non-crystalline InGaZnO4, O vacancy (charge +1; the missing O was bonded to 1 In and 3 Ga; nearest metals Ga at 2.0 Å, Ga at 2.3 Å, Ga at 2.4 Å, In at 2.5 Å and Ga at 3.7 Å) | hybrid DFT (HSE06) (remark: not checked against measurements; a learned potential made the glass; it may ionize in a larger cell) | relative energy referenced to the average of the two adjacent charge states (if positive, not stable at any Fermi level): 0.44 eV
protonolysis reaction TiF4 + CH3CH(CH3)OH → Ti(CH3CH(CH3)O)F3 + HF in the gas phase | PW6B95-D3(BJ)//ωB97X-D3(BJ) (remark: the same calculation in ωB97M-V missed its lab check on transition metals' reaction enthalpies) | ΔrH(298 K): 12.3 kJ mol⁻¹
C segregated at the Σ9 (114)[1-10] symmetric tilt grain boundary in bcc Mo, lowest-energy site, one solute atom per 0.84 nm² | DFT (r2SCAN) | nearest Mo neighbour distance from the C solute: 2.15 Å | q_Bader of the C solute: -1.54 e | C solute Voronoi volume: 9.9 Å³
an O vacancy with added NH near the interface of amorphous HfO2 on amorphous In2O3, 0.0 Å into the amorphous HfO2 from interface 1 | HISS (remark: one site in one model; a lower structure may be missing; not checked against measurements) | NH binding energy Eb (vs. free radical, EF at the a-In2O3 CBM, positive = bound): 3.97 eV